According to r2SCAN+rVV10, OH adsorbed on bare α-quartz SiO2(0001), closed by siloxane bridges (coverage 0.70 per nm², intact) (remark: not checked against measurements; a bond of the surface opens) has an E_ads (negative for stable adsorption) of -1.00 eV.